Computed values

| Crystal | Space group | System | Functional | Remark | Result |
|---|---|---|---|---|---|
| isolated Se⁰–W⁰ atom pair | - | lowest electronic state found, the interaction energy over the bare nuclei's repulsion | scalar-relativistic r²SCAN | not checked against measurements | screening function (0.8 Å apart) 0.0112; screening function (0.9 Å apart) 0.00773 |
| breakup of surface-bound CH<sub>2</sub>CH into an adsorbed CH<sub>2</sub>C fragment and one hydrogen adatom on the scandium/silicon-terminated (010) face of ScSi (c the shortest axis, b the longest) | - | - | rev-vdW-DF2 | - | C-H distance in the transition state (breaking bond) 1.79 Å; magnitude of the transition state's imaginary frequency (rigid slab) 679 cm-1; net Bader charge on the adsorbate in the transition state -2.10 e; zero-point correction to the forward barrier -0.20 eV |
| gaseous P(OEt)⁺ | - | doublet, cation of: ethoxophosphorus | ωB97X-D3(BJ) | - | zero-point energy 1.931 eV |
| phosphosilicate glass with one P to eight Si (modelled as Si32P4O74) | - | one NO molecule | transition-state theory on r²SCAN on r²SCAN+rVV10 geometries | not checked against measurements; the glass is a bond-switching model; the search can miss sites where the gas takes an electron or reacts; uncertain by an order of magnitude or more; a real film may be far more permeable | log10 of the permeability in mol/(m s Pa) (dilute gas, 25 °C, median over 5 cells) -29.6; log10 of the permeability in mol/(m s Pa) (dilute gas, 200 °C, median over 5 cells) -24.5; log10 of the permeability in mol/(m s Pa) (dilute gas, 400 °C, median over 5 cells) -21.8; log10 of the permeability in mol/(m s Pa) (dilute gas, 900 °C, median over 5 cells) -19.0 |
| CH<sub>3</sub>C(C)C(CH<sub>2</sub>)(CH<sub>3</sub>)O on Ru(0001) | - | - | rev-vdW-DF2 | - | net Bader charge on the adsorbate -1.18 e; work function change on adsorption (one adsorbate per 1.02 nm²) -0.91 eV; highest harmonic wavenumber of the adsorbate 3024 cm-1 |
| Si | #227 | under a constant hydrostatic pressure of 8 GPa, in tension along [100], other stresses relaxed, stress and strain counted from the hydrostatic state | r²SCAN | past the first instability in r2SCAN | distance between the Si-Si neighbours that the load stretches most (at 22.5% tensile strain) 2.409 Å; distance between the Si-Si neighbours that the load stretches most (at 23.8% tensile strain) 2.412 Å; distance between the Si-Si neighbours that the load stretches most (at 25% tensile strain) 2.414 Å; distance between the Si-Si neighbours that the load stretches most (at 26.2% tensile strain) 2.414 Å; distance between the Si-Si neighbours that the load stretches most (at 27.5% tensile strain) 2.412 Å |
| reaction RhH(a) → Rh(a) + H(a) on RhAl(110) with a mixed Al/Rh termination | - | - | optB88-vdW//rev-vdW-DF2 | this method puts whole depositions too far uphill | reaction energy (each species adsorbed separately) 0.02 eV |
| the gas-phase dissociation MoOCl(OiPr)⁺ → MoCl(OiPr)⁺ + O | - | - | ωB97M-V//ωB97X-D3(BJ) | not checked against measurements | dissociation energy at 0 K 5.79 eV |
| polar o-phase (Pca21) HfO<sub>2</sub> (001) film with 2 layers of metal ions and vacuum on both sides | - | polar axis c, with 2 × (O replaced by 2 F) on each face per 26 Å² cell, faces named by its polarization as cut | one-shot HSE06 on r²SCAN+rVV10 orbitals and geometries | not checked against measurements; the film left that phase as it relaxed, and what it became depends on the search | excess energy per surface area (mean of both faces, relative to the crystal and free HF and H2O at 0 K) -1.458 J/m²; energy relative to the bulk monoclinic (P21/c) phase and free HF and H2O at 0 K -1120.4 meV per cation |
| Al3Sc | Pm-3m | Ge on Al's site at the superlattice intrinsic stacking fault on (111), with a shift of 1/3[-1-12] | r²SCAN | - | Bader charge of Ge (on the site nearest the fault plane) -1.73 e; distance from Ge to its nearest atom (on the site nearest the fault plane) 2.687 Å; Bader charge of Ge (far from the fault) -1.44 e; distance from Ge to its nearest atom (far from the fault) 2.838 Å; relaxation volume (far from the fault) -0.8 Å³ |
| the Si adatom on Si-terminated C49 TiSi2(021) | - | ideal cut | PBEsol + transition-state theory with r²SCAN vibrations | the same calculation in r2SCAN missed its lab check on pure metals' adatoms; another, rearranged cut of this plane is lower; this ideal face wouldn't be stable in equilibrium | log10 of the defect's own diffusion coefficient in cm²/s at 300 °C (along [100]) -4.3 |
| Te(OH) + OH dissociation channel of the isolated Te(OH)<sub>2</sub> molecule | - | - | PBE0-D3(BJ)//ωB97X-D3(BJ) | not checked against measurements | bond dissociation energy at 0 K 2.77 eV |
| o-ZrO<sub>2</sub> (Pca2₁, polar) with 3.12% of O sites vacant and uncompensated | - | (111) film at -2% biaxial strain, Zr32O62 cell, single domain, axis 1 the long one and 3 along the polarization as counted from fluorite | LDA | not checked against measurements | piezoelectric constant d33,f of a clamped film (along its normal) -3.25 pm/V |
| the reaction Mo(Cp)* + H* → Mo* + CpH* on Si-terminated Mo3Si(110) | - | - | RPBE//rev-vdW-DF2 | this method puts whole depositions too far uphill | reaction energy (each species adsorbed separately) 1.98 eV |
| unsupported MgO(100) film (NaCl structure, Fm-3m, 8 cation layers) | - | at +2% biaxial strain, bare | r²SCAN+rVV10 | not checked against measurements | mean bond length of O bound to 5 cations (at the surface) 2.13 Å; mean Bader charge of O bound to 5 cations (at the surface) -1.68 e |
| ZnLi<sub>2</sub>Ge | #194 | r2SCAN structure | HSE06 + Boltzmann transport with a constant mean free path | the same calculation in r2SCAN missed its lab check; so anisotropic that a polycrystal's value can lie far from the mean | apparent carrier density from the size of the mean Hall coefficient at 295 K 0.987 ×10²² cm⁻³; Hall mobility at 295 K per nm of mean free path 1.15 cm²/(V s) |
| [Ru(HSO<sub>4</sub>)(H<sub>2</sub>O)<sub>5</sub>]2+ = [Ru(SO<sub>4</sub>)(H<sub>2</sub>O)<sub>5</sub>]+ + H+ (aqueous) | - | ligand, in any protonation state: sulfate | r²SCAN-D4/SMD//B3LYP-D4 with no outer waters and a literature proton hydration energy | the same calculation in ωB97M-V/SMD missed its lab check; the method's mean absolute error on like measurements is 4.0 log units | pKa at 25 °C -11.3 |
| decomposition of surface-bound Al(CH<sub>3</sub>)<sub>3</sub>I to surface-bound Al(CH<sub>3</sub>)<sub>3</sub> and iodine adatom on Mo(110) | - | - | harmonic transition-state theory on r²SCAN+rVV10//rev-vdW-DF2 | the same calculation in rev-vdW-DF2 missed its lab check on barriers; an adsorbate has partly split; a pose with a barely broken bond is lower; further bonds break past the saddle | log10 of the forward rate constant in s⁻¹ (200 °C) 12.6; log10 of the forward rate constant in s⁻¹ (300 °C) 12.7; log10 of the forward rate constant in s⁻¹ (400 °C) 12.7 |
| gaseous SiMeI2⁺ | - | cation of: diiodo(methyl)silicon | ωB97M-V//ωB97X-D3(BJ) | - | ground-state spin multiplicity 1 |
| amorphous SiO<sub>2</sub> with 4.1×10¹⁴ OH/cm² | - | trichloro(cyclopentadienyl)hafnium adsorbed on a full inhibitor layer of (dimethylamino)trimethylsilane (bound by SiMe3(NMe2) + H* → SiC3H9* + C2H7N; 2.8 per nm²), less one molecule per cell,, 1.45 nm² cell | transition-state theory on HSE06-D3(BJ)//r²SCAN+rVV10 | not checked against measurements; one patch of a glass that a learned potential made; the slab has a lower form; with estimated vibrations | Arrhenius activation energy of molecular desorption (250 °C) 0.76 eV; log10 of the rate constant of molecular desorption in s⁻¹ (150 °C) 8.7; log10 of the rate constant of molecular desorption in s⁻¹ (250 °C) 10.4; log10 of the rate constant of molecular desorption in s⁻¹ (350 °C) 11.6 |
| CH<sub>3</sub>C(CH<sub>2</sub>)N(ads) → CH<sub>3</sub>C(CH)N(ads) + H(ads) on NiAl(110) with mixed Al/Ni termination | - | - | optB88-vdW//rev-vdW-DF2 | not checked against measurements | reaction energy (each species adsorbed separately) 0.24 eV |
| Si2N2O | Cmc21 | vacancy of O, charge -2, atom: Si with 3 N at 1.77 to 2.10 Å and 2 Si at 2.37 to 2.41 Å, 1.2 Å from the defect | PBEsol ΔSCF on r²SCAN geometries | such values missed their lab check; the frozen core may make Si's shifts 10 to 20% too large | core-level Si 2p binding-energy shift (relative to the perfect crystal) -3.12 eV |
| reaction TeO(OH)⁺(g) → Te(OH)(g) + O⁺(g) | - | - | ωB97M-V//ωB97X-D3(BJ) | not checked against measurements | dissociation energy at 0 K 8.70 eV |
| the gas-phase reaction [CuH]2 → 2 CuH | - | - | PBE0-D3(BJ) | not checked against measurements | dissociation enthalpy at 298 K 124.7 kJ/mol; reaction entropy at 298 K and 1 bar 111 J/(mol K) |